Computed values

Within r²SCAN, an N atom (bonded to 6 Ti at 2.10 to 2.14 Å; 3.0 Å from the defect's centre; 2.1 Å into the electrode from the electrode's outer plane) at O on N's site (4.2 Å into the electrode from the electrode's outer plane) in a stack of monoclinic HfO2(010) between TiN(001) electrodes with 3.7 more O per nm² (remark: one small model of the interface) is found to have a Bader charge on N in the ground state of -1.82 e.